Computed values

DFT (LDA) run on BiSb3S6, 2D slab finished: E_vac − E_VBM = 5.97 eV
DFT (r2SCAN) run on MoW2S4Se2, 2D slab, biaxially strained in plane by +3% (remark: doubtful) finished: E_vac − E_VBM = 5.91 eV
r²SCAN+D3(BJ) run on Cd2ZnCl6, sheet, +3.6% biaxial strain in its plane finished: E_vac − E_VBM = 8.27 eV
DFT-PBE run on WSe2, 2D slab finished: E_vac − E_VBM = 5.08 eV